DFT results

[r²SCAN] calcium vanadium germanide (CaVGe3) in P63/mmc, (10-10) slab, 5.3 Å film: mean distance to the nearest neighbour = 2.654 Å, distance between the film's outermost nuclei = 4.244 Å, shortest distance between two atoms = 2.537 Å
[r²SCAN] Pt-Pd-Ag compound PtPd6Ag2 in C2/m, (100) slab, 12.4 Å film: mean distance to the nearest neighbour = 2.727 Å, distance between the film's outermost nuclei = 11.33 Å, shortest distance between two atoms = 2.665 Å
[GGA-PBEsol] Cs2Se in Fdd2, (010) surface, 9.6 Å film: mean distance to the nearest neighbour = 3.476 Å, distance between the film's outermost nuclei = 7.449 Å, shortest distance between two atoms = 3.471 Å
[HSE] K2CaBr4 in C2/m, (100) surface, 12.2 Å film: mean distance to the nearest neighbour = 3.024 Å, distance between the film's outermost nuclei = 10.18 Å, shortest distance between two atoms = 2.888 Å